DFT results

Task: estimate the DFT (PBEsol) result for a (010)-oriented Cs2ZnSi surface in Cmcm (film thickness 15.5 Å).
Answer: IP 0.58 eV

Q: What does DFT-LDA give for a (010)-oriented VNiGe surface in P21/m (film thickness 4.0 Å)?
A: The DOS within ~0.2 eV of EF is 0.810 states/eV per atom.

Q: What does hybrid DFT (HSE06) give for ordered CdS0.75Te0.25 in R3m?
A: The atomic volume is 27.7 Å^3/atom.

Q: What does DFT (r2SCAN) give for Ca2ZnNSb in P21/m?
A: The heat of formation is -0.94 eV atom⁻¹.